TiVSi4 [C2/m] by r2SCAN meta-GGA => calculated energy band gap 0.00 eV
Ir8 Ru1 [I4/mmm, no. 139], (110) face, thickness t = 11.5 Å by r2SCAN meta-GGA => calculated energy band gap 0.00 eV
ordered Hg₀.₅Zn₀.₅S [Cm, no. 8] by HSE06 hybrid DFT => calculated energy band gap 1.52 eV
C1 Hf6 Ni2 O1 [C2/m, no. 12] by PBEsol+DMFT => calculated energy band gap 0.00 eV